formula & space group & method & result \\
\hline
Rh3PdGa4 & Pmmm & DFT (r2SCAN) & formation energy from the elements -0.66 eV per atom \\
Ba$_2$MnSnO$_6$ & Fm$\bar{3}$m, no. 225 & r2SCAN+U & atomic volume 13.0 Å^3/atom \\